HSE06 gives Nb on Hf's site next to S on O's site in monoclinic HfO2 (P21/c) (charge 0, spin 1/2, on the O site with 3 Hf at a mean 2.08 Å, about C1 symmetry, nucleus: S with 1 Nb at 2.31 Å and 2 Hf at 2.38 to 2.53 Å, part of the defect, 2.31 Å from the atom with the most spin) (remark: the isotropic part lacks core polarization) an isotropic hyperfine parameter a for ³³S of -5.96 MHz and a dipolar part T of the ³³S hyperfine tensor (A∥ = A_iso + 2T) of 1.78 MHz.
HSE06 gives Os at the Zr position in m-ZrO2 (charge 0, spin 1, about C1 symmetry, nucleus: Zr with 7 O at 2.05 to 2.26 Å, 3.19 Å from the atom with the most spin) (remark: not checked against measurements) a quadrupole interaction constant eQV_zz/h for zirconium-91 of -21.8 MHz and an EFG asymmetry parameter η of 0.75.
HSE06 on r2SCAN geometries predicts that an O atom (bonded to 1 In and 3 Zn; 3.31 Å from the defect) at an O vacancy (charge +2; the missing O was bonded to 2 In and 1 Zn; nearest metals Zn at 1.5 Å, In at 2.1 Å, Zn at 2.7 Å, In at 2.9 Å and Zn at 3.1 Å) in a-InZnO (In:Zn = 2:1) (remark: such values missed their lab check; a learned potential made the glass) has an oxygen-17 quadrupolar coupling C_Q of 2.28 MHz.
r2SCAN+rVV10 gives 8-formula-unit perovskite BaTiO3 supercell with 1 K for Ba and 1 Nb for Ti (one quasi-random cell, stress-free, space group Cm) (remark: not checked against measurements) a computed energy band gap of 2.52 eV.
PBEsol ΔSCF on r2SCAN+rVV10 geometries gives a surface Co atom (bonded to H and 9 Co, and to C of the adsorbate; level with the adsorbate-free surface's top heavy atom; one of 2 alike) beside intact adsorbed MgCp2 on adsorbate-free Co (0001) facet (coverage 1.19 per nm²) (remark: its lab check passed, but had no case like this; partly dissociated, with a bond stretched by over 18%; its calibration, in a metal, may not carry over; at best metastable, as a reacted form is lower; about the mean of a spin-split line) a binding energy of the Co 2p3/2 photoemission line (zero at the Fermi level, calibrated using one measured line) of 778.17 eV.
DD-r2SCAN gives F at the C position in 3C-SiC (F-43m) (net spin 1 μB at charge +2 and 0 μB at charge +1) (remark: one vibration describes it poorly; such barriers missed their lab check, and real ones can be far lower) a Marcus hole-capture barrier, q = +1 of 0.10 eV.
PBEsol on HSE06+D3(BJ) geometries predicts that an O vacancy (charge 0; 4.2 Å into the amorphous HfO2 from the interface; nearest its centre are Hf at 2.0 Å, O at 2.1 Å and Hf at 2.1 Å) in a stack of monolayer MoS2 capped with amorphous HfO2 (remark: atoms' shifts narrowly missed their lab check; one small model of the interface) has an initial-state O 1s binding-energy shift caused by the defect (one atom 3.0 Å from the defect's centre, the 4th highest in value of 4 sorts there) of -0.10 eV, a defect-induced chemical shift of the oxygen 1s binding energy (initial state, one atom, 3rd highest value among 4 environments at 3.0 Å from the defect centre) of -0.04 eV, a defect-induced ΔEB(O 1s) (initial state, one atom 3.0 Å from the defect center, 2nd highest of 4 distinct values there) of 0.08 eV, a defect-induced initial-state O 1s binding-energy shift for one atom 3.0 Å from the defect center (highest value among 4 site types at that distance) of 0.15 eV, a defect-induced initial-state O 1s binding-energy shift averaged over 3 atoms 3.1 Å from the defect center of 0.08 eV and a defect-induced initial-state Hf 4f core-level shift for one atom 3.2 Å from the defect center of -0.21 eV.
G0W0@ωB97X-D3(BJ)//ωB97X-D3(BJ) gives gaseous TiCl(OMe)3 (name: chlorotrimethoxotitanium) (remark: not checked against measurements) a binding energy of occupied level 7 counted down from the HOMO, degenerate levels counted once of 15.8 eV, a binding energy of occupied level 8 counted down from the HOMO, degenerate levels counted once of 15.8 eV, a binding energy of occupied level 9 counted down from the HOMO, degenerate levels counted once of 16.0 eV, a binding energy of occupied level 10 counted down from the HOMO, degenerate levels counted once of 22.2 eV, a binding energy of occupied level 11 counted down from the HOMO, degenerate levels counted once of 23.3 eV and a binding energy of occupied level 12 counted down from the HOMO, degenerate levels counted once of 30.5 eV.
PBE0-D3(BJ)/SMD//B3LYP-D4 with no outer waters gives [MoO4]²⁻(aq) + C6H6O3(aq) ⇌ [MoO3(C6H5O3)(OH)]²⁻(aq) (ligand, in any protonation state: maltolate) (remark: not checked against measurements, and ωB97M-V/SMD's mean absolute error on binding constants is 9.3 log units) a log K at 25 °C of -7.7.
RPBE//rev-vdW-DF2 predicts that the reaction CH3CH2I* → CH2CH2I* + H* on Ru(0001) precovered with 2.0 CH2CHCHCH2 per nm² (1.02 nm² cell) (remark: an adsorbed state may be short-lived; the saddle is mainly another motion than the bond's breaking; further bonds break past the saddle; the top lies below the separated reactants or products) has a reverse activation barrier from the separately adsorbed products of -0.29 eV.
r2SCAN ΔSCF gives a substitutional Sn dopant paired with a substitutional S dopant in Ge (at the measured lattice, charge +2, atom: Sn with 3 Ge at 2.59 Å and 1 S at 2.65 Å, part of the defect) (remark: such values missed their lab check, which had only other elements; one k-point can split like atoms by about 0.3 eV; less sure, as charge may have moved towards the hole) a Sn 3d binding energy minus that of tin substituting for germanium in charge state 0 of 1.02 eV and a final-state relaxation contribution to the Sn 3d BE shift (reference: Sn on the Ge sublattice at charge 0) of 0.00 eV.
LDA predicts that perovskite SrTiO3 with 4 Ba for Sr in 8 formula units (one quasi-random cell, (110) film at -2% biaxial strain, space group Ama2, pseudocubic axes a ≤ b, single domain at 0 K and fixed strain) (remark: the same calculation in r2SCAN+rVV10 missed its lab check; for one orientation of the dopants; the cell is polar, so this may be a frozen ferroelectric's response; omits the quantum motion that keeps real SrTiO3 non-polar) has a smallest principal value of the zero-frequency dielectric tensor of 107, an intermediate principal static relative permittivity of 129 and an ε_static (largest eigenvalue) of 136.
r²SCAN predicts that wurtzite GaN with In on 16.7% of the cation sites ((0001) film at +1% biaxial strain, one quasi-random Ga40In8N48 cell, uniform polarization reversal through the layered hexagonal structure) (remark: not checked against measurements) has a transition-state energy for polarization switching, relative to the initial polar state of 498.4 meV per formula unit, an energy of the polarization-reversed state with respect to the starting state, for a fixed dopant arrangement of 0.1 meV per formula unit and a spontaneous polarisation along c, taken as half the switched charge of 124.3 μC cm⁻².
RPBE on rescaled r2SCAN geometries predicts that an added fluorine atom in amorphous Ta75Si25 (mean over cells, most stable site half filled in equilibrium with ideal F2 gas) (remark: not checked against measurements; a most stable site has a host atom moved to another place, and a lower one may have been missed; a learned potential made the glass) has a gas pressure at 25 °C as log₁₀(p/bar) of -51.1, a gas pressure at 100 °C as log₁₀(p/bar) of -39.0 and a gas pressure at 400 °C as log₁₀(p/bar) of -17.7.
r2SCAN+rVV10 gives a surface Al atom (bonded to 6 Al, and to N of the adsorbate; 0.6 Å above the adsorbate-free surface's top heavy atom; one of 2 alike) beside intact adsorbed Ti(NMe2)4 on adsorbate-free Al (111) facet (coverage 0.91 per nm²) (remark: partly dissociated, with a bond stretched by over 18%) an Al-Al bond length (min) of 2.80 Å, a longest Al–Al bond of 2.92 Å and a substrate–adsorbate bond distance d(Al–N) of 1.97 Å.
r²SCAN predicts that V_O near the m-ZrO2(001)/a-SiO2 interface (3.5 Å into the amorphous SiO2 from interface 2, at a site bonded to 2 Si) (remark: one site in one model; a nearby site is lower; a lower state of another sort isn't counted; includes a wider rearrangement of the stack; the same calculation in HSE06 missed its lab check) has a trap level Et(+2/0) above EV of monoclinic ZrO2 of 1.44 eV.
r2SCAN+rVV10 predicts that one Zn atom on free-standing monolayer 1T-PtSe2 with one Pt vacancy (where it lands from above) (remark: this method missed its lab check) has a z − z_mid, with z_mid the mid-plane of the sheet of 2.68 Å.
HSE06 on r2SCAN geometries gives an O atom (bonded to 4 Zn; 2.80 Å from the defect) at an O vacancy holding one H (charge -1; as H on metal; the missing O was bonded to 3 In and 1 Zn; nearest metals In at 1.6 Å, In at 2.0 Å, Zn at 2.3 Å, In at 2.7 Å and In at 3.6 Å) in a-InZnO (In:Zn = 1:3) (remark: such values missed their lab check; a learned potential made the glass; it may ionize in a larger cell; metals trap two of the electrons, and in HSE06 such forms are almost never as stable as charge +1) an oxygen-17 quadrupolar coupling C_Q of 2.92 MHz.
HSE06 + one-dimensional multiphonon theory predicts that a Ga vacancy paired with Hf at the Ga position in monoclinic Ga2O3 (on the Ga site with 4 O neighbours at a mean 1.84 Å and the Ga site with 4 O neighbours at a mean 1.84 Å, net spin 2 μB at charge 0 and 1 μB at charge -1) (remark: it has rearranged away from the named sites; one charge is never the lowest (negative U); the carrier changes its orbital on the way; the host also self-traps holes; from an extrapolated curve; other routes probably dominate; such values missed their lab check badly, and real capture can be far faster) has a direct multiphonon hole capture cross-section at 300 K, charge state -1 of 4.3e-15 cm², a direct multiphonon hole capture cross-section at 150 K, charge state -1 of 4.2e-15 cm², a direct multiphonon hole capture cross-section at 450 K, charge state -1 of 5e-15 cm², a nonradiative hole capture coefficient at 300 K, direct multiphonon emission, for a centre initially in charge state -1 of 2.6e-08 cm³/s and a local Arrhenius activation energy of the cross-section for capturing a hole at charge -1, near 300 K of 0.01 eV.
RPBE//r2SCAN+rVV10 predicts that the etch step *AlF2 + *O + HF(g) + HF(g) → *AlF2-F + *O-H + HF(g) (HF splitting its H-F bond over AlF2 and O, with a second HF as the proton's relay) on amorphous Al2O3 surface with 7.2 fluorine atoms per square nanometer (at a site with one Al that starts bonded to F at 1.65, F at 1.72, O at 1.79 and O at 1.82 Å, 1.11 nm² cell) (remark: not checked against measurements; a better way to the gas may need less; one patch of a glass that a learned potential made; one site of one small amorphous model; the surface is metastable, as it has a lower form) has an E_des of the gaseous product of 0.42 eV.
HSE06 on r2SCAN geometries gives an In atom (bonded to 6 O at 2.10 to 2.36 Å) in amorphous In2O3 (defect-free, quenched sample 5) (remark: such values missed their lab check, which had only other elements; a learned potential made the glass) a quadrupole coupling constant C_Q of ¹¹⁵In of 268 MHz.
HSE06 predicts that an Al vacancy near the interface of Si3N4 on the polar faces of Al0.25Ga0.75N (5.8 Å into the Al0.25Ga0.75N from interface 1, the metal face, (0001), of Al0.25Ga0.75N against Si3N4, at a site bonded to 4 N) (remark: one site in one model; this method missed its lab check) has an isotropic N-14 hyperfine coupling constant of the atom with the largest spin density, charge state -1 of 16.5 MHz.
r2SCAN+rVV10 predicts that the Ruddlesden-Popper phase Sr4Ti3O10 with 2 K-for-Sr and 2 Ta-for-Ti substitutions per 2 formula units (lowest arrangement found, stress-free, space group C2, the ideal Ruddlesden-Popper cell's axes a ≤ b) (remark: not checked against measurements; the Ruddlesden-Popper cell can't hold tilts that may lower it; the cell is polar, so this may be a frozen ferroelectric's response; includes local shifts around the defects) has an ionic polarization calculated from formal charges of 6.1 μC cm⁻².
PBEsol ΔSCF on r2SCAN+rVV10 geometries gives a surface Si atom (bonded to 2 Si and Ge, and to O of the adsorbate; 0.7 Å below the adsorbate-free surface's top heavy atom) beside intact adsorbed iPrOH on bare Si0.5Ge0.5(100), with buckled dimers (p(2×2)) (coverage 0.82 per nm²) (remark: one random arrangement of the alloy) a BE(Si 2p3/2) relative to E_vac of the surface prior to adsorption (single-line experimental calibration) of 105.07 eV and a Si 2p3/2 chemical shift referenced to the substrate's own Si 2p3/2 line of 0.78 eV.